Simulation summary

Within one-shot HSE06 on r2SCAN+rVV10 orbitals and geometries, a slab model of the tetragonal Hf₀.₅Zr₀.₅O₂ (101) surface (P42/nmc, free-standing, 2 cation layers) (indexed on a 3.6 × 3.6 × 5.2 Å cell, Hf and Zr in alternate planes, in-plane lattice relaxed, with areas as cut, bare) (remark: not checked against measurements; the film left that phase as it relaxed, and what it became depends on the search) is found to have a slab energy in excess of the bulk crystal divided by the total area of both surfaces of 0.751 J/m^2 and an energy with respect to the bulk monoclinic (P21/c) phase of 654.2 meV per cation. Within LDA on r2SCAN+rVV10 geometries, a free-standing (001) film of 6 cation layers cut from polar orthorhombic (Pca21) HfO2 (polar axis c, 1×2 cell, with 1 × (OH⁻ added on the positive face and H⁺ added on the negative face) per 52 Å² cell) (remark: not checked against measurements; includes the effect of the field from its faces' net charge) is found to have a surface excess energy per unit area relative to the parent crystal and gaseous H₂O at 0 K, averaged over both sides of 1.747 J/m^2 and an energy with respect to the bulk monoclinic (P21/c) phase and isolated H₂O at 0 K of 524.6 meV per cation. Within r2SCAN on r2SCAN+rVV10 geometries, a vacuum-separated ZrO₂ (100) slab containing 4 cation planes and constructed from the nonpolar orthorhombic structure (space group Pbcn) (pristine surface, indexed using lattice parameters 5.0, 5.6 and 5.2 Å) (remark: not checked against measurements; the Pbcn crystal isn't quite a minimum; the film left that phase as it relaxed, and what it became depends on the search) is found to have a slab energy in excess of the bulk crystal divided by the total area of both surfaces of 1.529 J/m^2, an energy with respect to the bulk monoclinic (P21/c) phase of 820.3 meV per cation and an absolute vacuum-level difference between the two surfaces of 0.00 eV.